Computed values

CuCdHfSnO6 (R3, #146)
functional: hybrid DFT (HSE06)
net spin moment: 0.10 μB/atom